Computed values

When Cl6MgMnPb (space group P-31c, no. 163) is calculated with r2SCAN+U+rVV10 shifted to the HSE06 gap, the absorption threshold for vertical transitions at α = 1 μm⁻¹ is 4.78 eV, the computed onset–gap separation (E_onset − E_gap) is 0.07 eV, the absorption threshold for vertical transitions at α = 10 μm⁻¹ is 4.98 eV, the α_dir(589 nm) is 0.00 per μm and the ideal solar cell efficiency for a 0.5 μm thick absorber with direct absorption only is 0.0 %.

We ran r2SCAN shifted to the HSE06 gap + spin-orbit coupling on PbSO3 (space group Pnma) and found that its absorption threshold for vertical transitions at α = 1 μm⁻¹ is 4.34 eV, its computed onset–gap separation (E_onset − E_gap) is 0.00 eV, its absorption threshold for vertical transitions at α = 10 μm⁻¹ is 4.48 eV, its α_dir(589 nm) is 0.00 per μm and its ideal solar cell efficiency for a 0.5 μm thick absorber with direct absorption only is 0.0 %.

We ran r2SCAN+U shifted to the HSE06 gap on FeK5O4 (space group Pbca, no. 61) and found that its absorption threshold for vertical transitions at α = 1 μm⁻¹ is 3.42 eV, its computed onset–gap separation (E_onset − E_gap) is 0.06 eV, its absorption threshold for vertical transitions at α = 10 μm⁻¹ is 4.88 eV, its α_dir(589 nm) is 0.00 per μm and its ideal solar cell efficiency for a 0.5 μm thick absorber with direct absorption only is 1.6 %.

When BaMg3N4Ti (space group Cm, no. 8) is calculated with r2SCAN shifted to the HSE06 gap, the absorption threshold for vertical transitions at α = 1 μm⁻¹ is 3.63 eV, the computed onset–gap separation (E_onset − E_gap) is 0.30 eV, the absorption threshold for vertical transitions at α = 10 μm⁻¹ is 3.77 eV, the α_dir(589 nm) is 0.00 per μm and the ideal solar cell efficiency for a 0.5 μm thick absorber with direct absorption only is 0.7 %.